* Ce1 O4 Sn1 (R-3m), 1 + 1 superlattice: PBEsol+D3(BJ)+SOC volume 12.0 A^3/atom